DFT results

compound; space group; system; functional; strain energy [meV atom⁻¹]; stress along the uniaxial loading direction (positive for tension) [GPa]
Al3P2As; P3m1; +1.5% uniaxial strain along [1-100]; DFT (PBE); 1.779; 1.759